Simulation summary

With the study of doping limits (r2SCAN, against HSE06's band edges), we obtain for tetragonal Ta2O5 [I41/amd] an E_F − E_V at the p-type doping limit of 1.51 eV.

Calculations on SmNiAsO [P4/nmm] with r2SCAN meta-GGA yield a compression modulus of 103 GPa.

With r2SCAN+rVV10, we obtain for tetragonal CsZr2Ti4GaSi9Te2 [P-4m2] a compression modulus of 97 GPa.

With DD-RSH-CAM with spin-orbit coupling, we obtain for orthorhombic Ac3AlTe6 [P21212] a calculated E_g of 0.93 eV.